We ran ωB97M-V//PBE0-D3(BJ) on the gas-phase reaction AlCl2(NHiPr) → AlCl2(NH2) + propene (remark: not checked against measurements) and found that its reaction enthalpy at 298 K is 64.0 kJ/mol, its Gibbs energy of reaction at 298 K and 1 bar is 11 kJ/mol, its Gibbs energy of reaction at 500 K and 1 bar is -27 kJ/mol and its Gibbs energy of reaction at 700 K and 1 bar is -66 kJ/mol.

We ran r²SCAN-D4//PBE0-D3(BJ) on the gas-phase reaction cyclo[C(C(CH2)(CH3))CHCHC(CH3)CHCH] → cyclo[C(C(CH2)2)CHCHC(CH3)CHCH] + H and found that its reaction enthalpy at 298 K is 343.8 kJ/mol.